Calculated properties

At the r2SCAN+rVV10 level, the ligand transfer F* + TiCl4 → Cl* + TiFCl3, which hands Cl to a top Hf atom (originally bonded to 5 F and 3 O; already with 2 Cl in place of as many F; already 2.8 Å from its original site) on fluorinated ($\bar{1}$11)-oriented slab of monoclinic HfO$_2$ with 18.3 × 10¹⁴ fluorine atoms per cm² (1.31 nm² cell) (remark: this method missed its lab check on barriers; a higher saddle may lie on the way; a lower path may exist; the barrier may be largely the molecule's release from another site; the starting surface has a lower form; the surface is metastable, as it has a lower form) shows a transition-state energy (relative to the separated reactants) of 0.42 eV and a reverse barrier (from an intermediate) of 0.07 eV. According to rev-vdW-DF2 on r2SCAN+rVV10 geometries, the reaction Ta-O + HCl → Ta-Cl + H-O of one molecule with one Ta-O bond in amorphous-phase Ta$_2$O$_5$ (at one 2.01 Å bond picked for a low transition state, with the attacked Ta bonded to 5 O, and the leaving O to 3 Ta at angles of 100° and 141° to the bond) (remark: barely checked against measurements; a learned potential made the glass; probably about 0.2 eV too low, to judge by coupled cluster on molecules; the search is unsure in glasses with a metal; the attacked bond doesn't fully break) has a transition-state energy (relative to the free gas and the empty glass) of 0.42 eV and an activation barrier (from the molecule's lowest state beside the bond) of 0.28 eV. At the rev-vdW-DF2 on r2SCAN+rVV10 geometries level, the reaction Si-O + HBr → Si-Br + H-O of one molecule with one Si-O bond in amorphous silicon oxycarbide with 9% C and no H (modelled as Si42C10O64) (lowest found in a search over such bonds) (remark: barely checked against measurements; the glass is a bond-switching model; probably about 0.2 eV too low, to judge by coupled cluster on molecules) shows a transition-state energy (relative to the free gas and the empty glass) of -0.01 eV. At the PBE0-D3(BJ) on r2SCAN+rVV10 geometries level, the reaction Si-H + HCl → Si-Cl + H2 of one molecule with one Si-H bond in hydrogenated a-SiCN containing 21 atom % H (Si$_{46}$N$_{32}$C$_{26}$H$_{28}$ supercell) (at one 1.49 Å bond picked for a low transition state and for a low product, with the attacked Si bonded to 1 H, 2 N and 1 C, and the leaving H to 1 Si) (remark: barely checked against measurements; the glass is a bond-switching model; this glass's gap and easiest reactions may be those of defects; probably about 0.2 eV too low, to judge by coupled cluster on molecules) shows a transition-state energy (relative to the free gas and the empty glass) of 0.79 eV and an activation barrier (from the molecule's lowest state beside the bond) of 1.09 eV. At the rev-vdW-DF2 on r2SCAN+rVV10 geometries level, the reaction Ge-S + H2 → Ge-H + H-S of one molecule with one Ge-S bond in amorphous-phase GeS$_2$ (lowest found in a search over such bonds) (remark: barely checked against measurements; a learned potential made the glass; probably about 0.2 eV too low, to judge by coupled cluster on molecules; a higher saddle may lie on the way) shows a transition-state energy (relative to the free gas and the empty glass) of 0.61 eV. According to PBE0-D3(BJ) on r2SCAN+rVV10 geometries, the reaction P=O + H2 → P(H)-OH of one molecule with one P=O bond in borophosphosilicate glass (Si$_{28}$B$_6$P$_4$O$_{75}$, B:P:Si = 3:2:14) (at one 1.46 Å bond picked for a low transition state, with the attacked P bonded to O at 1.46, O at 1.56, O at 1.57 and O at 1.58 Å, and the double bond's O to 1 P) (remark: barely checked against measurements; the glass is a bond-switching model; other bonds change too; probably about 0.2 eV too low, to judge by coupled cluster on molecules; the highest of 2 saddles) has a transition-state energy (relative to the free gas and the empty glass) of 1.41 eV and an activation barrier (from the molecule's lowest state beside the bond) of 1.23 eV. At the r2SCAN+rVV10 level, the reaction O-H* + GaCl3 → O-GaCl2* + HCl (first ligand exchange) on hydroxylated rutile-SnO$_2$(110) carrying 4.7 terminal OH nm⁻² and 4.7 bridging OH nm⁻² (1.29 nm² cell) (remark: this method missed its lab check on barriers; a lower path may exist; sensitive to the slab's thickness) shows a transition-state energy (relative to the separated reactants) of -0.68 eV and a reverse barrier (from the adsorbed products) of 0.19 eV. At the r2SCAN+rVV10 level, the etch step (*O)3SiF + HF(g) + H2O(g) → (*O)2SiF2 + *OH + H2O(g) (HF breaking the Si-O back bond, with H2O as the proton's relay) on NH$_2$-terminated α-cristobalite SiO$_2$(101) at 4.9 NH$_2$ nm⁻² (1.63 nm² cell) (remark: this method missed its lab check on barriers; the surface is metastable, as it has a lower form) shows a transition-state energy (relative to the separated reactants) of 0.05 eV and a reverse barrier (from the adsorbed products) of 0.54 eV. At the PBE0-D3(BJ) on r2SCAN+rVV10 geometries level, the reaction Si-O + H2S → Si-SH + H-O of one molecule with one Si-O bond in phosphosilicate glass with one P to eight Si (modelled as Si32P4O74) (at one 1.63 Å bond picked for a low transition state, with the attacked Si bonded to 4 O, and the leaving O to 2 Si at an angle of 127° to the bond) (remark: barely checked against measurements; the glass is a bond-switching model; probably about 0.2 eV too low, to judge by coupled cluster on molecules) shows a transition-state energy (relative to the free gas and the empty glass) of 1.03 eV and an activation barrier (from the molecule's lowest state beside the bond) of 1.38 eV. At the PBE0-D3(BJ) on r2SCAN+rVV10 geometries level, the reaction Ge-O + CH3OH → Ge-OCH3 + H-O of one molecule with one Ge-O bond in amorphous GeO2 (at one 1.76 Å bond picked as typical, with the attacked Ge bonded to 4 O, and the leaving O to 2 Ge at an angle of 126° to the bond) (remark: barely checked against measurements; a learned potential made the glass; probably about 0.2 eV too low, to judge by coupled cluster on molecules; the attacked bond doesn't fully break) shows a transition-state energy (relative to the free gas and the empty glass) of 1.07 eV and an activation barrier (from the molecule's lowest state beside the bond) of 1.58 eV. According to r2SCAN on r2SCAN+rVV10 geometries, the reaction Si-OH + HBr → Si-Br + H2O of one molecule with one Si-OH bond in amorphous Si$_{36}$O$_{75}$H$_6$ cell representing SiO$_2$ with one OH per six silicon atoms (at one 1.61 Å bond picked for a low transition state, with the attacked Si bonded to 4 O, and the leaving O to 1 H and 1 Si at an angle of 125° to the bond) (remark: barely checked against measurements; the glass is a bond-switching model; probably about 0.2 eV too low, to judge by coupled cluster on molecules; the highest of 2 saddles) has a transition-state energy (relative to the free gas and the empty glass) of 0.93 eV and an activation barrier (from the molecule's lowest state beside the bond) of 0.79 eV. According to PBE0-D3(BJ) on r2SCAN+rVV10 geometries, the reaction Si-O + H2O → Si-OH + H-O of one molecule with one Si-O bond in amorphous TiSi2O6 (at one 1.64 Å bond picked for a low product, with the attacked Si bonded to 4 O, and the leaving O to 1 Si and 1 Ti at an angle of 140° to the bond) (remark: barely checked against measurements; a learned potential made the glass; probably about 0.2 eV too low, to judge by coupled cluster on molecules; the search is unsure in glasses with a metal) has a transition-state energy (relative to the free gas and the empty glass) of 0.15 eV. According to PBE0-D3(BJ) on r2SCAN+rVV10 geometries, the reaction Si-H + HBr → Si-Br + H2 of one molecule with one Si-H bond in hydrogenated amorphous silicon carbide (SiC:H) with 42% H (modelled as Si40C44H60) (at one 1.49 Å bond picked for a low transition state, with the attacked Si bonded to 1 H and 3 C, and the leaving H to 1 Si) (remark: barely checked against measurements; the glass is a bond-switching model; probably about 0.2 eV too low, to judge by coupled cluster on molecules) has a transition-state energy (relative to the free gas and the empty glass) of 0.54 eV and an activation barrier (from the molecule's lowest state beside the bond) of 0.66 eV. According to r2SCAN+rVV10, the etch step (*Si)2(*SiCl)SiCl + Cl(g) → (*Si)(*SiCl)SiCl2 + *Si• (Cl• breaking the Si-Si back bond; biaxially strained by -2%) on Si(100)(2×1)-Cl, one Cl atop each dimer atom (1.14 nm² cell) (remark: this method missed its lab check on barriers; a barrierless path may exist; a lower path may exist; semilocal DFT tends to lower or remove radicals' barriers; the saddle may be that of another motion; without the halogen atom's spin-orbit coupling) has a transition-state energy (relative to the separated reactants) of -0.08 eV. At the r2SCAN+rVV10 level, the reaction Si-O + NH3 → Si-NH2 + H-O of one molecule with one Si-O bond in amorphous SiO_x (x = 1.5) in a supercell of composition Si$_{44}$O$_{66}$ (at one 1.63 Å bond picked for a low transition state, with the attacked Si bonded to 3 O and 1 Si, and the leaving O to 2 Si at an angle of 157° to the bond) (remark: barely checked against measurements; the glass is a bond-switching model; probably about 0.2 eV too low, to judge by coupled cluster on molecules; the highest of 2 saddles; a higher saddle may lie on the way) shows a transition-state energy (relative to the free gas and the empty glass) of 0.84 eV and an activation barrier (from the molecule's lowest state beside the bond) of 1.24 eV. According to rev-vdW-DF2 on r2SCAN+rVV10 geometries, the reaction Zn-O + H2 → Zn-H + H-O of one molecule with one Zn-O bond in amorphous-phase InGaZnO$_4$ (at one 2.05 Å bond picked as typical, with the attacked Zn bonded to 5 O, and the leaving O to 2 In and 2 Zn at angles of 94°, 101° and 118° to the bond) (remark: barely checked against measurements; a learned potential made the glass; probably about 0.2 eV too low, to judge by coupled cluster on molecules; the search is unsure in glasses with a metal; reducing the cations instead may be far more favourable) has a transition-state energy (relative to the free gas and the empty glass) of 1.71 eV and an activation barrier (from the molecule's lowest state beside the bond) of 0.45 eV. According to r2SCAN on r2SCAN+rVV10 geometries, the reaction Si-O + HF → Si-F + H-O of one molecule with one Si-O bond in amorphous-phase La$_2$Si$_2$O$_7$ (at one 1.66 Å bond picked as typical, with the attacked Si bonded to 4 O, and the leaving O to 2 Si at an angle of 118° to the bond) (remark: barely checked against measurements; a learned potential made the glass; other bonds change too; probably about 0.2 eV too low, to judge by coupled cluster on molecules; the search is unsure in glasses with a metal; the highest of 2 saddles; the attacked bond doesn't fully break) has a transition-state energy (relative to the free gas and the empty glass) of 0.75 eV. At the PBE0-D3(BJ) on r2SCAN+rVV10 geometries level, the reaction Si-Si + NH3 → Si-NH2 + H-Si of one molecule with one Si-Si bond in amorphous SiO_x (x = 1.75) in a supercell of composition Si$_{40}$O$_{70}$ (at one 2.37 Å bond picked for a low transition state, with the attacked Si bonded to 3 O and 1 Si, and the leaving Si to 3 O and 1 Si at angles of 107°, 110° and 112° to the bond) (remark: barely checked against measurements; the glass is a bond-switching model; probably about 0.2 eV too low, to judge by coupled cluster on molecules) shows a transition-state energy (relative to the free gas and the empty glass) of 1.41 eV and an activation barrier (from the molecule's lowest state beside the bond) of 2.06 eV. According to r2SCAN+rVV10, the etch step (*N)2(*NH)SiF + HF(g) → (*N)(*NH)SiF2 + *NH (HF breaking the Si-N back bond (to *N)) on a-Si$_3$N$_4$ with 4.3 NH$_2$/nm² and 4.3 NH/nm² (at the Si that starts bonded to F at 1.61, N at 1.70, N at 1.78 and N at 1.82 Å, whose 1.78 Å bond breaks, 1.16 nm² cell) (remark: this method missed its lab check on barriers; a higher saddle may lie on the way; its edge-sharing tetrahedra may be unusually reactive; one patch of a glass that a learned potential made; one site of one small amorphous model; the surface is metastable, as it has a lower form) has a transition-state energy (relative to the separated reactants) of 0.66 eV and a reverse barrier of 2.04 eV. According to PBE0-D3(BJ) on r2SCAN+rVV10 geometries, the reaction Si-Si + NH3 → Si-NH2 + H-Si of one molecule with one Si-Si bond in amorphous hydrogenated silicon-rich nitride (SiN:H) with 13 atomic percent hydrogen (simulation cell Si$_{52}$N$_{56}$H$_{16}$) (at one 2.37 Å bond picked as typical, with the attacked Si bonded to 2 N and 2 Si, and the leaving Si to 1 H, 2 N and 1 Si at angles of 100°, 114° and 119° to the bond) (remark: barely checked against measurements; the glass is a bond-switching model; other bonds change too; probably about 0.2 eV too low, to judge by coupled cluster on molecules; the highest of 2 saddles; a higher saddle may lie on the way) has a transition-state energy (relative to the free gas and the empty glass) of 2.62 eV and an activation barrier (from the molecule's lowest state beside the bond) of 3.25 eV. According to rev-vdW-DF2 on r2SCAN+rVV10 geometries, the reaction Si-O + H2 → Si-H + H-O of one molecule with one Si-O bond in amorphous MgSiO3 (at one 1.62 Å bond picked for a low product, with the attacked Si bonded to 4 O, and the leaving O to 1 Si and 2 Mg at angles of 91° and 170° to the bond) (remark: barely checked against measurements; a learned potential made the glass; other bonds change too; probably about 0.2 eV too low, to judge by coupled cluster on molecules; the search is unsure in glasses with a metal) has a transition-state energy (relative to the free gas and the empty glass) of 2.39 eV. At the r2SCAN+rVV10 level, the etch step (*Ge)2(*GeH)Ge(OH) + HBr(g) → (*Ge)2GeBr(OH) + *GeH2 (HBr breaking the Ge-Ge dimer bond) on Ge(100)-(2×1) fully covered by OH–Ge–Ge–H dimers, all oriented the same way within the row (at the Ge that starts bonded to O at 1.80, Ge at 2.44, Ge at 2.45 and Ge at 2.51 Å, whose 2.51 Å bond breaks, 1.28 nm² cell) (remark: this method missed its lab check on barriers; a higher saddle may lie on the way) shows a transition-state energy (relative to the separated reactants) of 0.63 eV and a reverse barrier of 1.50 eV. According to PBE0-D3(BJ) on r2SCAN+rVV10 geometries, the reaction B-O + HCl → B-Cl + H-O of one molecule with one B-O bond in BSG (Si$_{30}$B$_8$O$_{72}$, B:Si = 4:15) (at one 1.37 Å bond picked for a low product, with the attacked B bonded to 3 O, and the leaving O to 2 B at an angle of 130° to the bond) (remark: barely checked against measurements; the glass is a bond-switching model; probably about 0.2 eV too low, to judge by coupled cluster on molecules) has a transition-state energy (relative to the free gas and the empty glass) of 0.61 eV and an activation barrier (from the molecule's lowest state beside the bond) of 1.04 eV. According to r2SCAN on r2SCAN+rVV10 geometries, the reaction Hf-O + H2 → Hf-H + H-O of one molecule with one Hf-O bond in amorphous Hf2Si2O5N2 (at one 2.11 Å bond picked for a low product, with the attacked Hf bonded to 4 O and 2 N, and the leaving O to 3 Hf at angles of 91° and 122° to the bond) (remark: barely checked against measurements; a learned potential made the glass; probably about 0.2 eV too low, to judge by coupled cluster on molecules; the search is unsure in glasses with a metal) has a transition-state energy (relative to the free gas and the empty glass) of 1.45 eV and an activation barrier (from the molecule's lowest state beside the bond) of 0.50 eV. According to r2SCAN on r2SCAN+rVV10 geometries, the reaction Si-F + H2S → Si-SH + HF of one molecule with one Si-F bond in amorphous Si$_{36}$F$_8$O$_{68}$ representing fluorosilicate glass (SiOF) with 7 at.% F (at one 1.58 Å bond picked as typical, with the attacked Si bonded to F at 1.58, O at 1.60, O at 1.62 and O at 1.62 Å, and the leaving F to 1 Si) (remark: barely checked against measurements; the glass is a bond-switching model; probably about 0.2 eV too low, to judge by coupled cluster on molecules) has a transition-state energy (relative to the free gas and the empty glass) of 2.09 eV and an activation barrier (from the molecule's lowest state beside the bond) of 2.25 eV. According to rev-vdW-DF2 on r2SCAN+rVV10 geometries, the reaction Y-O + NH3 → Y-NH2 + H-O of one molecule with one Y-O bond in amorphous-phase Y$_2$Si$_2$O$_7$ (at one 2.37 Å bond picked as typical, with the attacked Y bonded to 7 O, and the leaving O to 1 Si and 2 Y at angles of 87° and 129° to the bond) (remark: barely checked against measurements; a learned potential made the glass; other bonds change too; probably about 0.2 eV too low, to judge by coupled cluster on molecules; the search is unsure in glasses with a metal; the attacked bond doesn't fully break) has a transition-state energy (relative to the free gas and the empty glass) of 2.68 eV and an activation barrier (from the molecule's lowest state beside the bond) of 0.81 eV. According to r2SCAN+rVV10, the reaction C=C + HBr → C(Br)-CH of one molecule with one C=C bond in hydrogenated amorphous carbon with 36 atomic percent hydrogen (simulated as C$_{96}$H$_{54}$) (at one 1.34 Å bond picked as typical, with the attacked C bonded to 1 H and 2 C, and the double bond's other C to 3 C at angles of 114° and 123° to the bond) (remark: barely checked against measurements; the glass is a bond-switching model; probably about 0.2 eV too low, to judge by coupled cluster on molecules; the highest of 2 saddles) has a transition-state energy (relative to the free gas and the empty glass) of 1.59 eV. According to r2SCAN on r2SCAN+rVV10 geometries, the reaction Si-N + H2S → Si-SH + H-N of one molecule with one Si-N bond in amorphous-phase Si$_2$N$_2$O (lowest found in a search over such bonds) (remark: barely checked against measurements; a learned potential made the glass; probably about 0.2 eV too low, to judge by coupled cluster on molecules; the attacked bond doesn't fully break) has a transition-state energy (relative to the free gas and the empty glass) of 1.63 eV. At the r2SCAN+rVV10 level, the reaction Ge-Ge + NH3 → Ge-NH2 + H-Ge of one molecule with one Ge-Ge bond in amorphous-phase GeSe (at one 2.5 Å bond picked for a low transition state and for a low product, with the attacked Ge bonded to 3 Se and 1 Ge, and the leaving Ge to 4 Ge at angles of 82°, 107° and 112° to the bond) (remark: barely checked against measurements; a learned potential made the glass; probably about 0.2 eV too low, to judge by coupled cluster on molecules) shows a transition-state energy (relative to the free gas and the empty glass) of 1.02 eV and an activation barrier (from the molecule's lowest state beside the bond) of 1.11 eV. According to r2SCAN+rVV10, the reaction Si-O + CH3OH → Si-OCH3 + H-O of one molecule with one Si-O bond in amorphous carbon-doped silicon oxide (SiCOH) with a methyl/Si molar ratio of one third (represented by Si$_{30}$C$_{10}$O$_{55}$H$_{30}$) (at one 1.63 Å bond picked for a low transition state, with the attacked Si bonded to 4 O, and the leaving O to 2 Si at an angle of 126° to the bond) (remark: barely checked against measurements; the glass is a bond-switching model; probably about 0.2 eV too low, to judge by coupled cluster on molecules) has a transition-state energy (relative to the free gas and the empty glass) of 0.25 eV and an activation barrier (from the molecule's lowest state beside the bond) of 0.85 eV. At the PBE0-D3(BJ) on r2SCAN+rVV10 geometries level, the reaction Si-N + HBr → Si-Br + H-N of one molecule with one Si-N bond in amorphous SiOCN (hydrogen content 11 at.%, cell composition Si$_{40}$O$_{40}$N$_{18}$C$_{10}$H$_{14}$) (mean over 3 typical bonds) (remark: barely checked against measurements; the glass is a bond-switching model; probably about 0.2 eV too low, to judge by coupled cluster on molecules; many such bonds gave no path; at some sites the attacked bond doesn't fully break) shows a transition-state energy (relative to the free gas and the empty glass) of 1.61 eV and an activation barrier (from the molecule's lowest state beside the bond) of 2.16 eV. According to r2SCAN on r2SCAN+rVV10 geometries, the reaction Te-O + NH3 → Te-NH2 + H-O of one molecule with one Te-O bond in amorphous TeO2 (at one 1.99 Å bond picked as typical, with the attacked Te bonded to 4 O, and the leaving O to 2 Te at an angle of 126° to the bond) (remark: barely checked against measurements; a learned potential made the glass; probably about 0.2 eV too low, to judge by coupled cluster on molecules; a higher saddle may lie on the way) has a transition-state energy (relative to the free gas and the empty glass) of 1.39 eV and an activation barrier (from the molecule's lowest state beside the bond) of 1.36 eV.